Calculations on rhombohedral ordered Zr0.5Ti0.5Co2 (R-3m) with r2SCAN meta-GGA yield a volume per atom of 13.2 Å3/atom.